NaBiTe2 [R-3m]
functional: r2SCAN, from the elastic constants
polycrystalline P-wave velocity V_P: 2.97 km s⁻¹
polycrystalline shear wave velocity v_s: 1.72 km s⁻¹
Θ_D (elastic): 174 K

ordered CuGa0.5Al0.5Te2 [I-4]
functional: r2SCAN+rVV10, from the elastic constants
polycrystalline P-wave velocity V_P: 4.10 km s⁻¹
polycrystalline shear wave velocity v_s: 2.21 km s⁻¹
Θ_D (elastic): 243 K

MoCr47C48 [P-62m]
functional: r2SCAN, from the elastic constants
polycrystalline P-wave velocity V_P: 10.36 km s⁻¹
polycrystalline shear wave velocity v_s: 6.26 km s⁻¹
Θ_D (elastic): 1016 K

Sc5SbS4 [Immm]
functional: r2SCAN, from the elastic constants
polycrystalline P-wave velocity V_P: 6.37 km s⁻¹
polycrystalline shear wave velocity v_s: 3.62 km s⁻¹
Θ_D (elastic): 437 K